Within LDA, tetragonal CuGeO2 in P4/nmm is found to have a DOS near EF (about ±0.2 eV) of 0.321 states/eV per atom. cubic AlAuLu in F-43m was studied in r2SCAN, where its DOS near EF (about ±0.2 eV) equals 1.084 states/eV per atom and its mean magnitude of the group velocity on the Fermi surface equals 2.751 10⁵ m/s. bcc V was studied in MS2, where its elastic constant C44 equals 15.69 GPa. In the lab, it shows a C44 of 43.2 GPa (cubic, single crystal, 300 K). trigonal S5SeSn3 in P3m1 (1.5 GPa) was studied in LDA (VWN), where its calculated electronic band gap equals 0.6 eV. trigonal Co2Ir in P-3m1 (+0.8% (0001) biaxial strain) was studied in LDA, where its DOS near EF (about ±0.2 eV) equals 1.020 states/eV per atom, its spin polarization near the Fermi level equals -15.01 % and its maximum site-projected spin moment equals 1.584 μ_B. Nb in Fm-3m was studied in PBE, where its DOS near EF (about ±0.2 eV) equals 1.531 states/eV per atom and its mean magnitude of the group velocity on the Fermi surface equals 4.883 10⁵ m/s. tetragonal GeHfO8Zr2 in I-4 was studied in PBE, where its volume equals 11 Å3/atom. orthorhombic FeSn8Zn in C222 was studied in PBE, where its ΔHf equals 0.1 eV per atom.